{"compound": "NiSi3", "space_group": "R-3m", "method": "DFT-r2SCAN", "net spin moment [μB per atom]": 0.0}
{"compound": "Sr8Ti7O20(O2)2", "space_group": "P-1", "method": "r2SCAN+U", "incompressibility [GPa]": 148}
{"compound": "AgBeAlSe3", "space_group": "P21", "method": "r2SCAN+rVV10", "V/N [Å³ per atom]": 22}
{"compound": "alpha-gallium phosphate", "space_group": "P3121", "method": "HSEsol", "formation energy per atom [eV per atom]": -2.3, "experimental value": "formation enthalpy = -1413 kJ/mol (trigonal)"}